Within PET-OMat-S (machine-learned potential), a freestanding sheet of PtSSe (remark: doubtful: it includes the strain energy of another functional's geometry) is found to have an E_f of -0.37 eV atom⁻¹.